Benchmark for Remeika phase La3Ir4Sn13

Band gap: lab: 0 eV (Pr3Rh4Sn13 type, cP40, a metal, no gap) | calculated: DFT-r2SCAN 0.00 eV